Q: What does r2SCAN meta-GGA give for Sc₆V₁₃C₁₈ (space group #148)?
A: The atomic volume is 10.0 Å3/atom.

Q: What does r2SCAN+rVV10 give for a (210)-oriented surface of half-Heusler PrNiBi (spin-restricted)?
A: The γ_surf is 1.33 J/m^2.

Q: What does r2SCAN meta-GGA give for Eu₆TeO₁₂ (space group #148)?
A: The calculated band-gap energy is 0.26 eV.

Q: What does r2SCAN meta-GGA give for NiCu₂In₅Sn (space group #156)?
A: The HCOO adsorption energy using the regularized-restored SCAN (r²SCAN) functional is -1.39 eV.